First-principles data

near-interface V_Ga, fully strained (pseudomorphic) Al0.5Ga0.5N on GaN(0001), 3.6 Å into GaN from interface 1, Ga-polarity (0001) face of GaN touching Al0.5Ga0.5N, 4 bonds to N
functional: DFT-HSE06
remark: one site in one model; this method missed its lab check
energy of the -1/-2 transition level relative to the valence-band edge of Al0.5Ga0.5N: 2.23 eV
Ec − E(-1/-2), Al0.5Ga0.5N: 1.91 eV
energy of the -2/-3 transition level relative to the valence-band edge of GaN: 2.21 eV
Ec − E(-2/-3), GaN: 1.00 eV
energy of the -2/-3 transition level relative to the valence-band edge of Al0.5Ga0.5N: 2.64 eV
Ec − E(-2/-3), Al0.5Ga0.5N: 1.51 eV